DFT results

[RPBE-D3//r2SCAN+rVV10] NF3 adsorbed on α-cristobalite SiO2(101) with 4.9 Si-CH3 per nm², coverage 0.61 per nm², intact (remark: not checked against measurements; at best metastable, as a reacted form is lower in r2SCAN+rVV10): adsorption energy E_ads (negative = exothermic) = -0.10 eV